Calculated properties

[r²SCAN] intermetallic PdPtBe [P4/mmm] (remark: the magnetic order is undecided): largest local moment = 0.19 μ_B, saturation magnetic polarisation J_s = 0.03 T, spin polarization ratio at the Fermi energy (absolute value) = 24 %, E(lowest non-FM order) − E(FM) = 0.0 meV per magnetic atom
[r2SCAN+rVV10] intermetallic Ta4VWRu2 [I4/mmm]: largest local moment = 0.26 μ_B, saturation magnetic polarisation J_s = 0.03 T, spin polarization ratio at the Fermi energy (absolute value) = 4 %, E(lowest non-FM order) − E(FM) = 3 meV per magnetic atom